Simulation summary

At the GGA-PBEsol level, tetragonal CrCo2PdN in P4/mmm shows a magnetic moment of 0.85 μB per atom.
At the SOGGA level, orthorhombic MnFe14Si in Cmmm (ε = +2.25% along [100], all other strain components zero) shows a magnetic moment of 1.88 μB per atom.
At the HISS level, hexagonal UPt2Al3 in P6/mmm (remark: not the ground state) shows a magnetic moment of 0.44 μB per atom.
According to r²SCAN, hexagonal chromium monosulfide (CrS) in P63/mmc (remark: not the ground state) has a magnetic moment of 1.99 μB per atom.
According to r²SCAN, Tm2PdPtP2 in P-4m2 has a magnetic moment of 0.62 μB per atom.
At the mBEEF level, RuInO4 in P21/c (+3% biaxial strain in the (001) plane) shows a magnetic moment of 0.49 μB per atom.
According to r²SCAN, Co2PdPtNi5 in P-1 (P-1 order with 0% unlike pairs) has a magnetic moment of 0.94 μB per atom.
At the GGA-PBEsol level, K2NiF4-type Sr2CrO4 (uud spin arrangement) shows a magnetic moment of 0.06 μB per atom.
According to optB88-vdW, cubic InTi4NiSe8 in F-43m (lattice parameters set to InCr4NiSe8 values) has a magnetic moment of 0.13 μB per atom.
At the LAK level, trigonal Ba3FeSn2O9 in P-3m1 shows a magnetic moment of 0.27 μB per atom.
According to LDA, cubic Ca2HfFeO6 in Fm-3m (lattice parameters set to Ba2HfFeO6 values) has a magnetic moment of 0.20 μB per atom.
According to GGA-PBEsol, tetragonal Mn2Co4SiGe in P4/mmm (biaxially strained by -1% in the (001) plane) has a magnetic moment of 1.25 μB per atom.
According to r²SCAN, tetragonal CeMnFeGe2 in I-4m2 has a magnetic moment of 1.22 μB per atom.
According to r²SCAN, rhombohedral TlFeH6 in R-3 (remark: not the ground state) has a magnetic moment of 0.26 μB per atom.
At the PBEsol+SOC level, orthorhombic Ni5Cu3 in Cmmm shows a magnetic moment of 0.23 μB per atom.
At the HSE level, orthorhombic Cr2Se2ClI in Pmm2 shows a magnetic moment of 1.00 μB per atom.
According to PBEsol+U, orthorhombic ZrCrSb in Pnma (under uniaxial strain of -0.8% in the [010] direction) has a magnetic moment of 0.00 μB per atom.
According to GGA-PBEsol, Zr4CrN5 in R-3m (+2.4% uniaxial strain along [0001]) has a magnetic moment of 0.20 μB per atom.
At the HSE level, rhombohedral Co2CrGaO6 in R3 (biaxially strained by +0.8% in the (0001) plane) shows a magnetic moment of 0.30 μB per atom.
According to HISS, Sn2MnSe3S3 in Cm (+1.5% biaxial strain in the (001) plane, other dimensions held) has a magnetic moment of 0.33 μB per atom.
At the HSE12 level, tetragonal Fe6InSb in P4/mmm (biaxially strained by +2.4% in the (001) plane) shows a magnetic moment of 2.26 μB per atom.
According to mBEEF, cubic TiCo4Cu in F-43m (remark: doubtful) has a magnetic moment of 0.84 μB per atom.
At the PBEsol+SOC level, tetragonal NpCuPO in P4/nmm shows a magnetic moment of 0.67 μB per atom.
At the LDA level, hexagonal Pd3Fe in P63/mmc shows a magnetic moment of 1.04 μB per atom. When Pd3Fe (Cu3Au type, Pm-3m) is measured, the saturation moment per atom is 1 μB (approximate value).